DFT results

Compound	Case	Method	Remark	Thermodynamic threshold energy at 0 K [eV]
the gas-phase ion-pair formation e⁻ + GaBr3(py) → GaBr3⁻ + pyridine⁺ + e⁻	py: pyridine	B2GP-PLYP-D3(BJ)//ωB97X-D3(BJ)	not checked against measurements	8.66
gas-phase dissociative electron attachment e⁻ + Zr(NMe2)3 → Zr(NMe2)2⁻ + NMe2	-	PBE0-D3(BJ)//ωB97X-D3(BJ)	not checked against measurements	3.48
gas-phase dissociative electron attachment e⁻ + GeCpCl3 → GeCpCl2⁻ (rearranged) + Cl	-	r²SCAN-D4//ωB97X-D3(BJ)	not checked against measurements	0.47
gas-phase ion-pair formation e⁻ + Zr(iPr)Cl3 → ZrCl3⁻ + iPr⁺ + e⁻	-	r²SCAN-D4//ωB97X-D3(BJ)	not checked against measurements; a ground state's spin is unsure	8.63
the gas-phase ion-pair formation e⁻ + ReO2Br → ReO2⁺ + Br⁻ + e⁻	-	CCSD(T)//ωB97X-D3(BJ)	not checked against measurements; some of this molecule's thresholds have a large triples correction; a ground state's spin is unsure	10.07
the gas-phase ion-pair formation e⁻ + SnMe(SiH3) → Sn(SiH3)⁺ + CH3⁻ + e⁻	-	CCSD(T)//ωB97X-D3(BJ)	not checked against measurements	9.36
gas-phase dissociative electron attachment e⁻ + AlMe2(NCO) → AlMe2 + NCO⁻	-	r²SCAN-D4//ωB97X-D3(BJ)	not checked against measurements	1.93
the gas-phase ion-pair formation e⁻ + InCl2(OMe) → InCl2⁻ + OCH3⁺ (rearranged) + e⁻	-	CCSD(T)//ωB97X-D3(BJ)	not checked against measurements	6.78
dissociative electron ionisation of an isolated SiCl(OH) molecule into Si(OH)⁺, atomic chlorine and 2 outgoing electrons	-	r²SCAN-D4//ωB97X-D3(BJ)	not checked against measurements	11.43
the gas-phase ion-pair formation e⁻ + NCl2 → NCl⁺ + Cl⁻ + e⁻	-	CCSD(T)//ωB97X-D3(BJ)	not checked against measurements	9.12
dipolar dissociation (DD) channel e⁻ + TiF<sub>2</sub>Cl<sub>2</sub> → Cl⁻ + [TiF<sub>2</sub>Cl]⁺ + e⁻ (gas phase)	-	ωB97M-V//ωB97X-D3(BJ)	not checked against measurements	9.57
gas-phase dissociative ionization e⁻ + Mo(tBu)F5 → MoF5⁺ + tBu + 2 e⁻	-	B2GP-PLYP-D3(BJ)//ωB97X-D3(BJ)	not checked against measurements	11.05